First-principles data

[PBEsol ΔSCF on r2SCAN+rVV10 geometries] bare CoSi2(111) slab whose topmost trilayer is Si–Co–Si, surface Co atom (bonded to 5 Si, and to O of the adsorbate; 0.5 Å below the adsorbate-free surface's top heavy atom) beside reacted RuO4 (split into O3Ru (on Co and Si) and O (on Co and Si)), adsorbate coverage of 0.91 per nm² (remark: its lab check passed, but had no case like this; other products may be lower): core-level Co 2p3/2 binding-energy shift (relative to the substrate's own line) = -0.34 eV
[r2SCAN+rVV10//rev-vdW-DF2] Ni(Me-amd)2 adsorbed on Ni/Si-terminated NiSi(111) precovered with 2.6 H per nm², 1.54 nm² cell, Me-amd: N,N'-dimethylacetamidinate (remark: the same calculation in rev-vdW-DF2 missed its lab check on clean surfaces): adsorption energy (negative if bound) = -4.95 eV, change in adsorption energy from the clean surface (positive if weaker) = 0.38 eV
[rev-vdW-DF2] few-layer MoS2 (N = 6) with AbA BcB AbA CaC AbA BcB stacking, stacking listed bottom to top, anions in uppercase (remark: not checked against measurements): lattice constant (fixed at the lone layer's) = 3.163 Å, electrostatic potential step (vacuum above minus below) = -63.3 mV, out-of-plane 2D polarization (positive upward) = -0.560 pC/m
[r2SCAN+rVV10] In2O3(111) (bixbyite, fluorinated, bridging F at 3.4 nm⁻²), C atom (in CHO2; bonded to H and 2 O) of reacted HCOOH (split into CHO2 (on In) and H (on O)), adsorbate coverage of 0.56 per nm² (remark: other products may be lower): bond length C-H = 1.10 Å, shortest bond length C-O = 1.25 Å, longest bond length C-O = 1.26 Å, height above the adsorbate-free surface's top heavy atom = 1.0 Å
[PBEsol on HSE06 geometries] alpha-Al2O3 (space group R-3c), Mn on Al's site, charge +1, spin 3/2, about C3 symmetry, nucleus: Mn with 6 O at 1.87 to 1.92 Å, part of the defect and with the most spin: net spin on the atom (in its Voronoi cell) = 2.699 electrons
[ωB97M-V//ωB97X-D3(BJ)] product complex for the gas-phase ligand-exchange reaction WHCl5 + AlH3 → WH2Cl4 + AlH2Cl, S = 0 (remark: not checked against measurements): enthalpy at 298 K relative to the separated reactants = -227.5 kJ/mol
[r2SCAN] amorphous In-Ga-Zn-O (In:Ga:Zn = 5:1:6), O atom (bonded to 3 In and 1 Zn at 2.02 to 2.32 Å), quenched sample no. 7, free of defects (remark: such values missed their lab check; a learned potential made the glass): quadrupole coupling C_Q of ¹⁷O = 3.09 MHz, field-gradient asymmetry η = 0.15
[HISS] diamond (carbon), pair made of the H interstitial and substitutional Si, total magnetic moment 1 μB for q = 0 and 0 μB for q = -1, metastable configuration at q = 0 (remark: the pair isn't bound at some charges; such barriers missed their lab check, and real ones can be far lower): Marcus capture barrier (electron capture at charge 0) = 1.84 eV
[r2SCAN ΔSCF] amorphous In-Ga-Zn-O (In:Ga:Zn = 5:1:3), In atom (neighbours O at 2.14, 2.21, 2.21, 2.22, 2.22 and 2.46 Å; nearest metal Zn at 3.05 Å), quenched sample no. 5, free of defects (remark: not checked against measurements; a learned potential made the glass): core-level In 3d binding-energy shift (relative to its element's mean in the defect-free film) = 0.13 eV
[r2SCAN+rVV10] hydroxylated (001) surface of monoclinic HfO2 with 7.6 bridging OH groups per nm², C atom (bonded to 2 O and C) of intact adsorbed acetic acid, adsorbate coverage of 0.95 per nm² (remark: at best metastable, as a reacted form is lower): shortest bond length C-O = 1.24 Å, longest bond length C-O = 1.30 Å, bond length C-C = 1.49 Å, height above the adsorbate-free surface's top heavy atom = 2.0 Å
[r2SCAN+rVV10 + harmonic transition-state theory on rescaled rev-vdW-DF2 geometries and vibrations] inward diffusion of N at the stepped Ir(211) surface, the most weakly bound atom of an adsorbed layer of 9.6 N atoms/nm² (7 per cell), with the others left on the surface, from its most stable site on the surface to that up to 2.15 Å deep (remark: not checked against measurements; metastable, as a structure with two adatoms bonded lies lower): log10 of the rate constant in s⁻¹ (200 °C) = -4.0, log10 of the rate constant in s⁻¹ (300 °C) = -1.0, log10 of the rate constant in s⁻¹ (400 °C) = 1.1
[r2SCAN] near-interface In_Hf in an a-HfO2/a-In3GaZn2O8 stack, d = 0.0 Å from interface 1 into a-In3GaZn2O8, local coordination 6 × O (remark: one site in one model; shallow levels aren't counted): stable charge with the Fermi level at the VBM of amorphous In3GaZn2O8 = 1 e, stable charge with the Fermi level at the CBM of amorphous In3GaZn2O8 = -1 e
[DD-PBE0 on HSE06 geometries] aluminium nitride, pair made of Hf replacing Al and Ge replacing Al, charge -1, spin 1/2, about Cs symmetry, nucleus: Al with 4 N at 1.87 to 1.90 Å, 3.01 Å from the atom with the most spin, mean of 2 alike: quadrupole coupling eQVzz/h of ²⁷Al = -3.04 MHz, net spin on the atom (in its Voronoi cell) = 0.033 electrons
[HSE06 on r2SCAN geometries] amorphous In-Zn oxide (In:Zn = 1:5), O atom (bonded to 4 Zn at 1.92 to 1.97 Å), defect-free, quenched sample 4 (remark: such values missed their lab check; a learned potential made the glass): quadrupole coupling C_Q of ¹⁷O = 1.60 MHz
[RPBE on rescaled rev-vdW-DF2 geometries] P in-diffusion at Rh(211) (stepped surface), areal density 1.4 P nm⁻², inward hop from the lowest-energy on-surface site to the lowest-energy site between 2.15 and 4.3 Å deep (remark: not checked against measurements; a lower route may have been missed): overall barrier (without zero-point energy) = 3.60 eV
[rev-vdW-DF2] CH3CHOH adsorbed on Ru(0001) precovered with hexafluoroacetylacetonate at 1.3 per nm², 1.59 nm² cell, hfac: hexafluoroacetylacetonate: shortest bond from adsorbate C to surface Ru = 2.15 Å, shortest bond from adsorbate O to surface Ru = 2.19 Å, longest C-H bond length within the adsorbate = 1.11 Å, C-C bond length within the adsorbate = 1.51 Å, C-O bond length within the adsorbate = 1.48 Å, O-H bond length within the adsorbate = 0.99 Å
[RPBE] Ti at the Σ5 (001) twist grain boundary in fcc Al, one solute atom per 0.80 nm² (remark: the same calculation in r2SCAN missed its lab check; may depend on the cell's size): segregation energy from a substitutional site in bulk Al (negative if bound) (most stable site) = -0.22 eV
[DD-r2SCAN + one-dimensional multiphonon theory with HSE06 coupling] β-Si3N4 (space group P63/m), B on Si's site next to C on N's site, on the N site with 3 Si neighbours at a mean 1.73 Å, net spin 1 μB at charge +1 and 0 μB at charge 0 (remark: from an extrapolated curve; such values missed their lab check badly, and real capture can be far faster): direct multiphonon capture cross-section at 300 K (hole capture at charge 0) = 2.1e-16 cm²
[r2SCAN] amorphous In-Ga-O with In:Ga = 3:1, H atom (neighbours Ga at 1.57 Å (which has 3 O), In at 2.37 Å (6 O); nearest O at 2.61 and 2.71 Å) at interstitial H (charge -1; as H on metal; nearest metals Ga at 1.6 Å, In at 2.4 Å, In at 3.1 Å, In at 3.3 Å and Ga at 3.6 Å) (remark: such values missed their lab check, which had only other elements; a learned potential made the glass; usually not the lowest form at this charge; includes a lasting rearrangement of the glass): quadrupole coupling C_Q of ²H = 0.072 MHz, field-gradient asymmetry η = 0.12
[r2SCAN] amorphous In-Ga-O with In:Ga = 1:2, Ga atom (bonded to 4 O at 1.80 to 1.91 Å) (the highest in coupling of 3 such), quenched sample no. 7, free of defects (remark: such values missed their lab check; a learned potential made the glass): quadrupole coupling C_Q of ⁷¹Ga = 16.3 MHz, field-gradient asymmetry η = 0.44
[HSE06] O interstitial near the amorphous ZrO2/amorphous Al2O3 interface, at a depth of 0.9 Å in amorphous Al2O3 from interface 1, bonded to 2 Al + 1 Zr for q = +2 and to 3 Al for q = -2 (remark: one site in one model; the defect moves or rebonds away from this site; not converged with the cell's size; its depth differs with its charge; this method missed its lab check; includes rebonding): mass-weighted displacement ΔQ between the charge states (0/-2) = 22.5 amu^½ Å
[r2SCAN with HSE06 band edges + a polaron self-interaction correction] Al7BN8 (space group Cm, #8), Na replacing Al, chemically ordered alloy, 4b site, 4 N neighbors, mean bond length 1.90 Å (remark: a lower state may be missing; the host's gap may be too narrow): transition level above valence band (-1/-2) = 2.30 eV, transition level below conduction band (-1/-2) = 2.78 eV
[r2SCAN molecular dynamics] (100) surface of silicon, initially bare with p(2×2) buckled dimers, after addition of 8.5 fluorine atoms per square nanometer, one impact of a neutral 25 eV Ar atom, along the normal, straight-in line passing 0.78 Å from F (z = +1.4 Å) and 0.24 Å from Si (z = −0.1 Å), z from the top, slab at 0 K (remark: not checked against measurements; one trajectory, not a mean): kinetic energy of the reflected Ar = 0.24 eV, share of its energy that the reflected Ar keeps = 0.9 %, exit angle of the reflected Ar (from the normal) = 3 degrees, scattering angle of the reflected Ar (from its incident direction) = 177 degrees
[HSE06-D3//r2SCAN+rVV10] acetylacetone (enol) adsorbed on bare anatase TiO2(001), molecular adsorption, coverage 0.78 nm⁻² (remark: the real surface's reconstruction is left out; the surface is metastable, as it has a lower form; at best metastable, as a reacted form is lower in r2SCAN+rVV10; a bond of the surface opens): adsorption energy (negative if bound) = -2.55 eV